First-principles data

Calculations on a Ga atom (bonded to 4 O; 3.79 Å from the defect) at an O vacancy (charge 0; the missing O was bonded to 1 Ga and 3 Zn; nearest metals Zn at 1.7 Å, Ga at 1.8 Å, Zn at 2.2 Å, Zn at 3.3 Å and Zn at 3.5 Å) in amorphous InGaZnO4 of low density (5.53 g/cm³) with HSE06 on r²SCAN geometries (remark: such values missed their lab check; a learned potential made the glass) yield a nuclear quadrupole coupling constant C_Q of ⁷¹Ga of 12.5 MHz.